Pd2CuAl3 in P4/mmm, (101) surface, 8.6 Å film / DFT (r2SCAN) / γ_surf 1.81 J/m²
LiScSi2O6 clinopyroxene in C2/c / hybrid DFT (HSE06) / ΔH_f -3.07 eV per atom
TlTaSe3 (thallium tantalum selenide) in Pnma, (010)-oriented surface, 3.6 Å thick film / DFT-PBEsol / IP 5.99 eV
ZrTi3N4 (zirconium titanium nitride) in I4/mmm, (100)-oriented surface, 4.3 Å thick film / r2SCAN+rVV10 / WF 2.61 eV
Zr2TiSe6 in P-31m / rev-vdW-DF2 / density of states within about 0.4 eV of the Fermi energy 0.268 states/eV per atom
D022 VAl3 in I4/mmm, As substituting for V, 1 in 9 / r2SCAN+SOC / energy of substitution 3.41 eV
intermetallic AgCu8In3 in Cm, neutral V_In (next to 1 Ag, 12 Cu and 3 In), 36-atom cell, chemical potentials of the pure elements / MS0 (remark: doubtful: it includes the strain energy of another functional's geometry) / defect formation enthalpy ΔH_f 1.19 eV
Pt5PdTe12 (platinum palladium telluride) in C2/m, Se_Te (site 1 of 4), 1/24 substitution / HSE06+D3(BJ) / density of states within about 0.4 eV of the Fermi energy 0.287 states/eV per atom
AgNiO2 (silver nickel oxide) in C2/m, (100)-oriented surface, 10.4 Å thick film / hybrid DFT (HSE06) / calculated band gap 1.14 eV
Cd3Hg2Se2Te3(010) slab in Cm, 6.7 Å thick film / DFT (r2SCAN) / calculated band gap 1.42 eV
GaAl4N5 in Immm / GAM / average electron effective mass 0.51 m0
LaZnRhGe2 in I-4m2, (100) surface, 6.2 Å film / optB88-vdW / density of states within about 0.2 eV of the Fermi energy 0.672 states/eV per atom
Pb2SnBr6 (lead tin bromide) in R-3m / rVV10 / unit cell dimension a 4.426 angstrom / cell parameter along the c axis 55.83 angstrom
BiFeO3 (bismuth iron oxide) in R-3c / SCAN / maximum spin magnetic moment on a single atom 4.165 Bohr magnetons; vs measured: BiFeO3 (R3c): ordered moment = 3.75 μB (for Fe)
rhombohedral perovskite PrAlO3 / DFT-PBEsol / magnetic moment per atom 0.40 Bohr magnetons per atom
Mg4Zn4S7Se in Pm, neutral V_Zn (site 3 of 4), 32-atom cell, chemical potentials of the pure elements / hybrid DFT (HSE06) / defect formation enthalpy ΔH_f 4.88 eV